Simulation summary

| Formula | Case | Functional | Remark | V(r = 2 Å) [eV] | V(r = 2.2 Å) [eV] | V(r = 2.4 Å) [eV] | V(r = 2.6 Å) [eV] | V(r = 2.8 Å) [eV] | V(r = 3 Å) [eV] |
|---|---|---|---|---|---|---|---|---|---|
| free pair of neutral argon and zirconium atoms | ΔE = E$_{pair}$ − ΣE_atom, lowest electronic state identified | scalar-relativistic ωB97M-V | not checked against measurements | 3.149 | 1.495 | 0.726 | 0.400 | 0.258 | 0.184 |